First-principles data

otherwise H-covered Si(001)-2×1, band of the scissor of BH2 bonded to two Si (one mode per cell) at the reacting site after the step B2H6(g) → BH3* + BH3(g) (at the two atoms of one dimer (bare Si and bare Si)), 2.4 nm² cell; r²SCAN+rVV10 (remark: not checked against measurements; the product may have lower forms); infrared intensity (per cell, field normal to the surface) 13 km/mol
bare molybdenum (110) substrate, band of the C-H stretch of CH3 bonded to Mo and Si (the higher in wavenumber of 2 such; 2 modes per cell) at the reacting site before the step Cl* + SiMe3* → SiMe3Cl (earlier: SiMe3Cl dissociates at its bond to Cl), 1.1 nm² cell; DFT-PBEsol (remark: not checked against measurements); infrared intensity (per cell, field normal to the surface) 3.1 km/mol
Q³ α-cristobalite SiO₂(101) surface (4.9 SiOH nm⁻²), band of the bend of OH bonded to Hf and Zr (the higher in wavenumber of 2 such; one mode per cell) at the reacting site after the step Hf-O-H* + ZrCl4 → Hf-O-ZrCl3* + HCl (earlier: HfCl4 binds at O-H and loses Cl as HCl, then H2O replaces the grafted group's Cl with OH, releasing HCl (three times)), 1.6 nm² cell; DFT-PBEsol (remark: not checked against measurements; the product may have lower forms); infrared intensity (per cell, field normal to the surface) 61 km/mol
β-Si₃N₄(0001) with surface densities of 6.0 nm⁻² for NH₂ and 6.0 nm⁻² for NH, band of the Si-N stretch of NH2 bonded to Hf and Si (one mode per cell) at the reacting site before the step N-Hf(NH2)(NEtMe)2* + NH3 → N-Hf(NH2)2(NEtMe)* + HNEtMe (earlier: Hf(NEtMe)4 binds at N-H and loses NEtMe as HNEtMe, then NH3 replaces the grafted group's NEtMe with NH2, releasing HNEtMe), 1.5 nm² cell; r²SCAN+rVV10 (remark: not checked against measurements); infrared intensity (per cell, field normal to the surface) 45 km/mol
bare ruthenium (0001) substrate, band of the bend of CH bonded to two C and Ru (the 2nd highest in wavenumber of 6 such; one mode per cell) at the reacting site after the step RuCp2 → C10H9Ru* + H* (RuCp2 dissociates at a C-H bond of a ring), 1.0 nm² cell; DFT-PBEsol (remark: not checked against measurements; the product may have lower forms); infrared intensity (per cell, field normal to the surface) 0.0 km/mol
hydroxyl-terminated α-Al₂O₃(0001) (15.3 μ-OH/nm²), band of the O-H stretch of hydrogen-bonded OH bonded to two Al and Ru (the lower in wavenumber of 2 such; one mode per cell) at the reacting site after the step O-H* + Ru(EtCp)2 → O-Ru(EtCp)* + EtCpH, 1.4 nm² cell; DFT-PBEsol (remark: not checked against measurements; the product may have lower forms; rough, from few k-points); infrared intensity (per cell, summed over both in-plane directions) 890 km/mol
amorphous InGaZnO₄ slab bearing 6.9 OH per square nanometer of surface, band of the Si-H stretch of SiH3 bonded to O (the 2nd highest in wavenumber of 3 such; one mode per cell) at the reacting site after the step O-H* + SiH3(NiPr2) → O-SiH3* + HNiPr2, 1.2 nm² cell; DFT-PBEsol (remark: not checked against measurements; one small patch, and a learned potential made the glass; the product may have lower forms; rough, from few k-points); infrared intensity (per cell, summed over both in-plane directions) 57 km/mol
Ir(111) with fcc-site O at one-quarter-monolayer coverage in a (2×2) arrangement, band of the wag of CH2 bonded to C and Ir (one mode per cell) at the reacting site after the step Pt(MeCp)Me3 → C9H15Pt* + H* (Pt(MeCp)Me3 dissociates at a C-H bond of the ring's methyl), 1.0 nm² cell; DFT-PBEsol (remark: not checked against measurements; the product may have lower forms); infrared intensity (per cell, field normal to the surface) 0.0 km/mol
AlN(101̄0) with NH₂ and H coadsorbed one per site on all first-layer Al and N atoms respectively, band of the bend of NH bonded to Al and Hf (mixed with the Al-N stretch of NH2 bonded to Al; the higher in wavenumber of 2 such; one mode per cell) at the reacting site after the step N-H* + N-Hf(NH2)3* → (N)2Hf(NH2)2* + NH3 (earlier: HfCl4 binds at N-H and loses Cl as HCl, then NH3 replaces the grafted group's Cl with NH2, releasing HCl (three times)), 0.9 nm² cell; r²SCAN+rVV10 (remark: not checked against measurements; the product may have lower forms); infrared intensity (per cell, field normal to the surface) 12 km/mol